| Formula | System | Method | Shortest bond between an Ru atom of the adsorbate and an Ru atom of the surface [Å] | Shortest C–Ru bond length between adsorbate and surface [Å] | Shortest O–Ru bond length between adsorbate and surface [Å] | Longest Ru-C bond length in the adsorbate [Å] | Longest C-C bond length in the adsorbate [Å] | Longest C-O bond length in the adsorbate [Å] |
|---|---|---|---|---|---|---|---|---|
| Ru(C2H5)Cp(CO)2 adsorbed on Ru(0001) precovered with 3.8 NH per nm² | 1.59 nm² surface supercell | rev-vdW-DF2 | 2.78 | 2.01 | 2.22 | 2.32 | 1.52 | 1.27 |